{"compound": "rock-salt indium(III) antimonide", "space_group": "Fm-3m", "method": "r²SCAN", "crystallographic density D_x [g cm⁻³]": 6.955, "mean distance to the closest neighbouring atom [angstrom]": 3.045, "cell length a [angstrom]": 6.091, "mean nearest-neighbour (NN) distance of antimony for a coordination number of 6 [angstrom]": 3.045, "lab value": "InSb (zincblende, F-43m): density = 5780 kg/m³ (298 K)"}
{"compound": "Ba2ScBiN6", "space_group": "P4/mmm", "system": "1 + 1 superlattice", "method": "r²SCAN", "crystallographic density D_x [g cm⁻³]": 6.302, "mean distance to the closest neighbouring atom [angstrom]": 2.325, "cell length a [angstrom]": 4.340, "c lattice constant [angstrom]": 8.570, "mean nearest-neighbour (NN) distance of bismuth for a coordination number of 6 [angstrom]": 2.166, "mean nearest-neighbour (NN) distance of scandium for a coordination number of 6 [angstrom]": 2.155}
{"compound": "GaAuCu2Se2S2", "space_group": "Fmm2", "system": "(1+1) SL", "method": "r²SCAN", "crystallographic density D_x [g cm⁻³]": 6.208, "mean distance to the closest neighbouring atom [angstrom]": 2.323, "cell length a [angstrom]": 7.780, "b [angstrom]": 7.830, "c lattice constant [angstrom]": 10.82, "mean nearest-neighbour (NN) distance of selenium for a coordination number of 4 [angstrom]": 2.443}
{"compound": "Pd3Sn", "space_group": "Pmmn", "method": "r²SCAN", "crystallographic density D_x [g cm⁻³]": 11.31, "mean distance to the closest neighbouring atom [angstrom]": 2.792, "cell length a [angstrom]": 4.632, "b [angstrom]": 5.769, "c lattice constant [angstrom]": 4.811, "mean nearest-neighbour (NN) distance of palladium for a coordination number of 12 [angstrom]": 2.836}